p(2×1)-O/Mo(110) (0.5 ML, threefold hollow), surface Mo atom (bonded to O and 10 Mo, and to O of the adsorbate; 1.1 Å below the adsorbate-free surface's top heavy atom; one of 3 alike) beside reacted RuO4 (split into O3Ru (on Mo) and O (on Mo)), surface concentration Γ = 0.89 nm⁻²; r2SCAN ΔSCF on r2SCAN+rVV10 geometries (remark: its lab check passed, but had no case like this; other products may be lower); core-level Mo 3d5/2 binding energy (from the Fermi level, calibrated to one measured line): 228.26 eV; core-level Mo 3d5/2 binding-energy shift (relative to the substrate's own line): 0.37 eV; initial-state part of the Mo 3d5/2 shift (relative to the substrate's own line): 0.44 eV; final-state (screening) part of the Mo 3d5/2 shift (relative to the substrate's own line): -0.07 eV